r²SCAN+rVV10 run on one Cu atom on a substrate-free 1H-WS2 single layer with an isolated S vacancy in the upper atomic plane of S, where it lands from above (remark: this method missed its lab check) finished: height above the sheet's mid-plane = 1.81 Å
r²SCAN+rVV10 run on single Mn atom on free-standing ML 1H-WSe2 with an in-plane Se divacancy, both vacancies in the top face at adjacent sites, where it lands from above (remark: this method missed its lab check) finished: height above the sheet's mid-plane = 1.83 Å
r²SCAN+rVV10 run on Sb adatom on free-standing 1L 1H-WSe2 with one V_W point defect, at the transition state for passing through finished: height above the sheet's mid-plane = 1.76 Å, Bader charge of Sb = 0.73 e, Hirshfeld moment of Sb = 0.60 μB, net spin moment = 1 μB, shortest Sb-Se distance = 2.53 Å, deformation energy of the sheet = 1.64 eV
r²SCAN+rVV10 run on one Ti atom on free-standing monolayer 1H-WSe2 with two neighbouring Se vacancies in the upper face, where it lands from below (remark: this method missed its lab check) finished: height above the sheet's mid-plane = -2.24 Å
r²SCAN+rVV10 run on one K atom on free-standing monolayer h-BN with a Stone-Wales defect, where it lands from above (remark: this method missed its lab check; the atom heals the defect) finished: height above the sheet's mid-plane = 3.25 Å
r²SCAN+rVV10 run on Ta adatom on free-standing 1L 1H-WSe2 with one V_W point defect, where it lands from below (remark: this method missed its lab check) finished: height above the sheet's mid-plane = 0.00 Å
r²SCAN+rVV10 run on one W atom on free-standing single-layer trigonal-prismatic (1H) MoS2 with one top-face S vacancy, at 6% biaxial tensile strain, where it lands from below (remark: this method missed its lab check) finished: height above the sheet's mid-plane = -1.10 Å
rev-vdW-DF2 run on Pd single atom on a free-standing 1H-TaS2 monolayer with a single O-for-S substitution in the top S layer, where it lands from below (remark: the same calculation in r2SCAN+rVV10 missed its lab check) finished: height above the sheet's mid-plane = -2.83 Å
r²SCAN+rVV10 run on single Cr atom on free-standing ML 1H-WS2 with an in-plane S divacancy, both vacancies in the top face at adjacent sites, where it lands from below (remark: this method missed its lab check) finished: height above the sheet's mid-plane = -3.01 Å
r²SCAN+rVV10 run on Ti adatom on free-standing 1L 1H-WS2 with a V_W + 3V_S defect complex of adjacent sites, cut from the upper face, at the transition state for passing through finished: height above the sheet's mid-plane = -0.17 Å, Bader charge of Ti = 1.47 e, Hirshfeld moment of Ti = 0.15 μB, net spin moment = 0 μB, shortest Ti-S distance = 2.31 Å, shortest Ti-W distance = 2.93 Å
r²SCAN+rVV10 run on one Ru atom on free-standing monolayer 1H-MoS2 with two neighbouring S vacancies in the upper face, where it lands from above (remark: this method missed its lab check) finished: height above the sheet's mid-plane = 1.91 Å
r²SCAN+rVV10 run on one Zn atom on free-standing monolayer h-BN with a single N vacancy, where it lands from above (remark: this method missed its lab check) finished: height above the sheet's mid-plane = 2.44 Å
rev-vdW-DF2 run on one Ni atom on a substrate-free 1H-TaS2 single layer with an isolated S vacancy in the upper atomic plane of S, at its deepest site finished: height above the sheet's mid-plane = -1.73 Å, Bader charge of Ni = 0.17 e, Hirshfeld moment of Ni = 0.00 μB, net spin moment = 0 μB, shortest Ni-S distance = 2.11 Å, shortest Ni-Ta distance = 2.62 Å
r²SCAN+rVV10 run on one Ag atom on free-standing monolayer 1H-MoS2 with one S vacancy in the upper face, at 6% biaxial tension, where it lands from below (remark: this method missed its lab check) finished: height above the sheet's mid-plane = -3.04 Å
r²SCAN+rVV10 run on one Pt atom on a substrate-free 1H-MoSe2 single layer with an isolated Se vacancy in the upper atomic plane of Se, where it lands from below (remark: this method missed its lab check) finished: height above the sheet's mid-plane = -2.78 Å
r²SCAN+rVV10 run on one Ti atom on free-standing monolayer h-BN with a single N vacancy, where it lands from above (remark: this method missed its lab check) finished: height above the sheet's mid-plane = 1.80 Å
r²SCAN+rVV10 run on Cu single atom on a free-standing 1H-MoS2 monolayer with a single O-for-S substitution in the top S layer, where it lands from above (remark: this method missed its lab check) finished: height above the sheet's mid-plane = 2.61 Å
r²SCAN+rVV10 run on one Pt atom on free-standing monolayer 1H-MoS2 with one S vacancy in the upper face, at 6% biaxial tension, where it lands from above (remark: this method missed its lab check) finished: height above the sheet's mid-plane = 1.62 Å
r²SCAN+rVV10 run on single Mo atom on free-standing ML 1H-WSe2 with an in-plane Se divacancy, both vacancies in the top face at adjacent sites, where it lands from below (remark: this method missed its lab check) finished: height above the sheet's mid-plane = -3.53 Å
r²SCAN+rVV10 run on Rh/InSe monolayer with one upper-face Se monovacancy (one Rh atom, no substrate), at the transition state for passing through finished: height above the sheet's mid-plane = -3.25 Å, Bader charge of Rh = -0.01 e, Hirshfeld moment of Rh = 0.85 μB, net spin moment = 1 μB, shortest Rh-Se distance = 2.40 Å, shortest Rh-In distance = 2.47 Å
r²SCAN+rVV10 run on one rhodium atom on an unsupported hexagonal BN monolayer with a 21.8° tilt boundary of five- and seven-membered rings, with B-B bonds, at the transition state for passing through finished: height above the sheet's mid-plane = 0.34 Å, Bader charge of Rh = -0.14 e, Hirshfeld moment of Rh = 0.59 μB, net spin moment = 1 μB, shortest Rh-N distance = 1.91 Å, shortest Rh-B distance = 1.95 Å
r²SCAN+rVV10 run on single Br atom on freestanding 1L h-BN with one V_N defect, the relaxed defect's two sides differ, and one is called the upper, where it lands from above finished: height above the sheet's mid-plane = 2.38 Å, Bader charge of Br = -0.63 e, magnetic moment in the PAW sphere of Br = 0.00 μB, shortest distance from the guest Br to the sheet's B = 2.00 Å, largest displacement of an atom of the sheet = 0.83 Å, net spin moment = 0.00 μB
r²SCAN+rVV10 run on Cr/GaS monolayer with one upper-face S monovacancy (one Cr atom, no substrate), at its deepest site finished: height above the sheet's mid-plane = 0.05 Å, Bader charge of Cr = 0.45 e, Hirshfeld moment of Cr = 2.11 μB, net spin moment = 2 μB, shortest Cr-Ga distance = 2.37 Å, shortest Cr-S distance = 2.51 Å
rev-vdW-DF2 run on one Ca atom on a substrate-free 1H-TaS2 single layer with an isolated S vacancy in the upper atomic plane of S, at the transition state for passing through finished: height above the sheet's mid-plane = 0.33 Å, Bader charge of Ca = 1.35 e, Hirshfeld moment of Ca = 0.00 μB, net spin moment = 0 μB, shortest Ca-S distance = 2.51 Å, shortest Ca-Ta distance = 3.24 Å
r²SCAN+rVV10 run on Bi single atom on a free-standing 1H-WSe2 monolayer with a single O-for-Se substitution in the top Se layer, where it lands from below (remark: this method missed its lab check) finished: height above the sheet's mid-plane = -4.86 Å
r²SCAN+rVV10 run on one Cr atom on a substrate-free 1H-MoTe2 single layer with an isolated Te vacancy in the upper atomic plane of Te, where it lands from below (remark: this method missed its lab check) finished: height above the sheet's mid-plane = -3.35 Å
r²SCAN+rVV10 run on one silver atom on an unsupported hexagonal BN monolayer with a 21.8° tilt boundary of five- and seven-membered rings, with B-B bonds, where it lands from above (remark: this method missed its lab check) finished: height above the sheet's mid-plane = 2.43 Å
r²SCAN+rVV10 run on one Mn atom on a substrate-free 1T-HfS2 single layer with an isolated S vacancy in the upper atomic plane of S, where it lands from below (remark: this method missed its lab check) finished: height above the sheet's mid-plane = -1.77 Å
r²SCAN+rVV10 run on one Ni atom on a substrate-free 1H-WSe2 single layer with an isolated Se vacancy in the upper atomic plane of Se, at the transition state for passing through (remark: the path crosses beside the opening) finished: height above the sheet's mid-plane = -0.01 Å, Bader charge of Ni = -0.02 e, Hirshfeld moment of Ni = 0.00 μB, net spin moment = 0 μB, shortest Ni-W distance = 2.27 Å, shortest Ni-Se distance = 2.47 Å
r²SCAN+rVV10 run on single Y atom on free-standing ML 1H-WS2 with an in-plane S divacancy, both vacancies in the top face at adjacent sites, where it lands from below (remark: this method missed its lab check) finished: height above the sheet's mid-plane = -3.18 Å
rev-vdW-DF2 run on one Rh atom on a substrate-free 1H-NbS2 single layer with an isolated S vacancy in the upper atomic plane of S, at its deepest site finished: height above the sheet's mid-plane = 1.05 Å, Bader charge of Rh = -0.20 e, Hirshfeld moment of Rh = 0.00 μB, net spin moment = 0 μB, shortest Rh-S distance = 2.33 Å, shortest Rh-Nb distance = 2.49 Å
r²SCAN+rVV10 run on one Fe atom on free-standing monolayer GaS with one S vacancy in the upper face, at the transition state for passing through finished: height above the sheet's mid-plane = -1.28 Å, Bader charge of Fe = 0.50 e, Hirshfeld moment of Fe = 2.29 μB, net spin moment = 2 μB, shortest Fe-Ga distance = 2.31 Å, shortest Fe-S distance = 2.38 Å